| Compound | Space group | System | Theory | Result |
|---|---|---|---|---|
| Sb2AsPO10 | C2 | uniaxial strain ε = +0.75% along [001] | HSE06@PBE | calculated band gap Eg 3.7 eV |
| Ca7La | P-6m2 | - | r²SCAN | electronic DOS in a window of about ±0.2 eV centered on the Fermi energy 1.439 states/eV per atom |